Calculated properties

With r²SCAN, we obtain for PdAu2Zn (space group I-4m2) a resistivity at 300 K of 5.1 μΩ cm.
Calculations on MgZrPdAl (space group F-43m) (in the MgZrPdZn lattice) with PBEsol yield a resistivity at 300 K of 51.2 μΩ cm.
With PBEsol, we obtain for Sc2HfAlN (space group P4/mmm) a resistivity at 300 K of 22.9 μΩ cm.
Calculations on LaCuIn3 (space group I4mm) with PBEsol yield a resistivity at 300 K of 21.4 μΩ cm.
With PBEsol, we obtain for ZrZnAg (space group P4/nmm) a resistivity at 300 K of 31.5 μΩ cm.
Calculations on RuPtZnAl (space group F-43m) with PBEsol yield a resistivity at 300 K of 3.7 μΩ cm.
Calculations on Sc2S (space group P63/mmc) (in the Sc2Se lattice) with r²SCAN yield a resistivity at 300 K of 81.4 μΩ cm.
Calculations on Zr6AgGa (space group Pm-3) with r²SCAN yield a resistivity at 300 K of 56.9 μΩ cm.